First-principles data

free-standing Hf0.5Zr0.5O2 slab (parent phase: monoclinic P21/c, orientation: (010), cation layers: 6), alternating Hf and Zr planes, 1 O per surface per 27 Å² cell replaced by 2 F each by r²SCAN+rVV10 (remark: not checked against measurements) -> surface stress component parallel to the 5.11 Å lattice vector (positive = tensile) 0.55 N/m, transverse surface stress (90° to the 5.11 Å cell axis, tensile > 0) 1.74 N/m, absolute shear surface stress along the 5.11 Å lattice vector 1.59 N/m